We ran r²SCAN on Sn_{Ge} in Mn2IrGe (space group F-43m) (1 in 8) (remark: doubtful: it includes the strain energy of another functional's geometry) and found that its substitution energy is 0.0 eV.
When Si substituting for C in C (space group Fd-3m) (1 in 54) is calculated with DFT-LDA (remark: doubtful: it includes the strain energy of another functional's geometry), the substitution energy is 4.2 eV.
We ran GGA-PBEsol on In_{Si} in zinc silicate (space group I-42d) (1 in 4) and found that its substitution energy is 6.9 eV.
We ran GGA-PBEsol on Bi substituting for Sn (next to 4 Si) in Sn2Ge3Si7 (space group P3m1) (1 in 6) and found that its substitution energy is 1.0 eV.
When Zr_{Ti} in Hf3TiN4 (space group Pm-3m) (1 in 4) is calculated with rev-vdW-DF2 (remark: doubtful: it includes the strain energy of another functional's geometry), the substitution energy is -0.1 eV.
When Cr substituting for Nb in SnNbS4 (space group P3m1) (1 in 4) is calculated with rev-vdW-DF2, the substitution energy is 1.4 eV.
We ran GGA-PBEsol on P_{O} (site 1 of 2) in SnSiO4 (space group C222_1) (1 in 16) (remark: doubtful: it includes the strain energy of another functional's geometry) and found that its substitution energy is 4.8 eV.
When Ge_{Al} in nickel monoaluminide (space group R-3m) (1 in 16) is calculated with PET-OMAD-S (machine-learned potential), the substitution energy is 0.3 eV.